DFT results

1. K₆SbPTe₈ (Amm2): PET-OMat-S (machine-learned potential) enthalpy of formation -0.6 eV/atom
2. Sr₃SeTe₂ (P6̄m2): DFT (r2SCAN) enthalpy of formation -2.1 eV/atom
3. NiPtLuSi₂ (I4mm): SCAN (remark: doubtful: it includes the strain energy of another functional's geometry) enthalpy of formation -0.9 eV/atom
4. Nb₂HfPb₃O₉ (Cmmm): MACE-MPA-0 (machine-learned potential) enthalpy of formation -2.3 eV/atom
5. ScCuOTe (Pmm2): SevenNet-l3i5 (machine-learned potential) enthalpy of formation -1.3 eV/atom
6. BiAuO₂ (P4mm): DFT-PBE enthalpy of formation -0.3 eV/atom
7. SnGe₂Te₃ (Cm): DFT-PBE enthalpy of formation -0.2 eV/atom
8. Mo2Co2NiSi4 (P3m1): MACE-MPA-0 (machine-learned potential) enthalpy of formation -0.2 eV/atom
9. YGaIn₂N₄ (I4̄): DFT-PBE (remark: doubtful: it includes the strain energy of another functional's geometry) enthalpy of formation -0.5 eV/atom
10. B2 FeCo: DFT (r2SCAN) (remark: doubtful: it includes the strain energy of another functional's geometry) enthalpy of formation -0.2 eV/atom
11. Pd₄CoBa₄Si₅ (Cmcm): DFT-PBE enthalpy of formation -0.5 eV/atom
12. WTi₃Ge₃Si₅ (P2): PET-OMAD-S (machine-learned potential) enthalpy of formation -0.5 eV/atom
13. Pb₂LaNaO₆ (P4/mmm): MACE-MPA-0 (machine-learned potential) enthalpy of formation -1.7 eV/atom
14. CoCeSi (P4/nmm): DFT-PBEsol enthalpy of formation -0.7 eV/atom
15. ordered MgSn₀.₅Si₀.₅N₂ (C2): MACE-MPA-0 (machine-learned potential) enthalpy of formation -0.8 eV/atom
16. BiZn₂Br (R3m): DFT (LDA) enthalpy of formation 0.0 eV/atom